crystal, symmetry, system, functional, result, observed
alpha-MnAs, -, -, r2SCAN meta-GGA, maximum local magnetic moment 3.73 μB; magnetization 1.23 T; Fermi-level spin polarization magnitude 7 %; energy of the lowest non-ferromagnetic order relative to the ferromagnetic state 74 meV per magnetic atom, "ordered moment = 3.5 μB (NiAs type, powder, for Mn, 130 K, magnetic form factor extrapolated to zero scattering vector, neutron diffraction), saturation magnetisation = 0.842 T (hexagonal)"
Zn17Rb12GeS24, #5, -, HSE06 hybrid DFT, calculated band gap 2.90 eV, -
TiBa2GeO6, #221, (1 0 0)-oriented surface, r2SCAN+rVV10, surface formation energy 1.29 J/m^2, -
Re3B4, #194, -, r2SCAN meta-GGA, incompressibility 359 GPa, -
barringerite (Fe2P), -, (11-21)-oriented surface, r2SCAN meta-GGA, r2SCAN energy change on adsorption of H2O without dissociation -0.54 eV, -
Ti3Ac2O9, #164, -, r2SCAN meta-GGA, formation energy per atom -3.54 eV per atom, -
Nb6Ba3Si4O26, #189, -, HSE06 hybrid DFT, calculated minimum direct energy gap 3.87 eV; calculated band gap in the presence of spin-orbit coupling 3.87 eV, -
Bi4Si3S12, #220, -, HSE06 hybrid DFT, calculated minimum direct energy gap 2.54 eV, -
ZnO, #216, (1 1 0)-oriented surface, "band alignment (HSE06, as a correction to r2SCAN+rVV10)", minimum band offset relative to CdTe (HSE06) -0.40 eV; HSE06 valence band offset (hole barrier) from CdTe at the most stable surface 1.24 eV; HSE06 CBO vs. CdTe at the lowest-energy facet -0.40 eV, -
Zn3GeTe5, #1, (0 1 0)-oriented surface, r2SCAN+rVV10, surface formation energy 0.47 J/m^2, -
Li8Sr3Ca3Si4N12, P1, -, r2SCAN meta-GGA, atomic volume 12.3 A^3/atom, -
Au3Pt5NiMg, #12, -, r2SCAN meta-GGA, magnetic moment per atom 0.00 Bohr magnetons per atom, -
Nb3K2S6, #193, -, r2SCAN meta-GGA, atomic volume 21.6 A^3/atom, -
W2AcTlO8, #82, -, r2SCAN meta-GGA, mass density 7.85 g/cc; formation energy with respect to competing phases 18 meV atom⁻¹; cohesive energy 6.24 eV per atom, -
ZnBe3Te4, P-4m2, interstitial H, "r2SCAN, against HSE06's band edges", donor ionisation energy (E_C − E_D) 1.85 eV; depth ΔE of the deepest defect level from the closer of E_c and E_v 0.80 eV; E_A − E_V 0.80 eV; formation energy of interstitial H⁺ with the Fermi level at the valence band maximum 1.44 eV, -
Os3CrTi2, #164, H_i center, r2SCAN meta-GGA, interstitial hydrogen binding energy -0.58 eV; lattice volume expansion due to a single hydrogen interstitial 3.6 Å^3; change in total magnetization of the cell upon insertion of one H atom 0.04 μB, -